Calculated properties

Ag7Bi3 [C2/m] / DFT-LDA / D(E) averaged from about 0.2 eV below to about 0.2 eV above EF 0.350 states/eV per atom